Simulation summary

When defective BaZrO3 in the perovskite structure with 1 O vacancy and 2 Zr-site Sc per 8 f.u. (most stable configuration found, relaxed to zero stress, Amm2, apc ≤ bpc ≤ cpc, single-domain at 0 K, fixed strain) is calculated with LDA (remark: the same calculation in r2SCAN+rVV10 missed its lab check; functionals disagree on whether it's polar; the cell is polar, so this may be a frozen ferroelectric's response), the mean static dielectric constant ε0 is 41.6, the static dielectric constant ε0 in the a direction is 39.5, the static permittivity in the b direction is 39.5 and the static dielectric tensor component εcc is 45.9.
We ran HSE06 on vacancy-compensated HfO2:La (space group Pca21, 6.25 at.% La on a cation basis, 1.56% of O sites empty, dopants filling neighboring cation planes ⊥ c in turn) (Hf30La2O63 supercell, zero stress) and found that its mean static relative permittivity at constant strain is 21.9, its clamped static relative permittivity along a (long axis) is 19.3, its εb at fixed strain (static) is 23.0 and its static dielectric constant parallel to the polarization axis c at constant strain is 23.2.